Simulation summary

gaseous tris(cyclopentadienyl)yttrium (YCp3), C atom (bonded to H, 2 C and Y; one of 15 alike), in the isolated-molecule limit
functional: HSE06 ΔSCF on r2SCAN+rVV10 geometries
remark: its lab check passed, but lacked some of these elements
core-level C 1s binding energy (from the vacuum level, calibrated to one measured line): 289.69 eV
core-level C 1s binding-energy shift (relative to C bonded to 4 H in gaseous CH4): -1.16 eV

Mo(110)–monoclinic HfO₂(010)–Mo(110) junction with O added at an areal density of 5.6 nm⁻², O atom (bonded to 2 Hf at 2.18 to 2.22 Å and 2 Mo at 2.19 to 2.25 Å; 1.7 Å into the monoclinic HfO2(010) from the electrode's outer plane) in a stack
functional: PBEsol ΔSCF on r2SCAN geometries
remark: atoms' shifts narrowly missed their lab check; one small model of the interface; the shift's zero is unsure by a few tenths of an eV
core-level O 1s binding-energy shift (relative to the mean line 3 to 5.5 Å from the metal in the monoclinic HfO2(010)): -0.35 eV
initial-state part of the O 1s shift (relative to the mean line 3 to 5.5 Å from the metal in the monoclinic HfO2(010)): 0.36 eV
final-state (screening) part of the O 1s shift (relative to the mean line 3 to 5.5 Å from the metal in the monoclinic HfO2(010)): -0.71 eV

amorphous InGaZnO4 (cooled at 3 K/ps), O atom (of those within 4 Å) whose 1s level changes most at interstitial H (charge -1)
functional: LAK ΔSCF on r2SCAN geometries
remark: not checked against measurements; a learned potential made the glass; without the cell's charged background, about 0.2 eV higher per unit of positive charge; most sites include a lasting rearrangement of the glass; most sites probably have a lower form
core-level O 1s binding-energy shift (relative to its element's mean in the defect-free film, mean over 28 sites): -0.31 eV
core-level O 1s binding-energy shift (relative to its element's mean in the defect-free film, lowest of 28 sites): -1.16 eV
core-level O 1s binding-energy shift (relative to its element's mean in the defect-free film, highest of 28 sites): 0.75 eV
core-level O 1s binding-energy shift (relative to its element's mean in the defect-free film, mean over the 3 sites where it's bonded to 2 Ga and 1 Zn): -0.15 eV
core-level O 1s binding-energy shift (relative to its element's mean in the defect-free film, mean over the 5 sites where it's bonded to 2 In, 1 Ga and 1 Zn): -0.11 eV
core-level O 1s binding-energy shift (relative to its element's mean in the defect-free film, mean over the 4 sites where it's bonded to 1 In and 2 Ga): -0.21 eV

second transition state in the aqueous cleavage of the Si-N bond of Si(NHSiH3)2(OH)-NHSiH3 (a cluster model of silicon nitride) by water (helped by H2PO4⁻), 3 further explicit waters, etchant at 1 mol/L, associative path; at this point: H transfer
functional: ωB97M-V/SMD//B3LYP-D4
Si-N Wiberg bond order (bond to the leaving group): 0.52
intrinsic atomic orbital charge on the central Si: 1.74 e
intrinsic atomic orbital charge on the leaving N: -0.95 e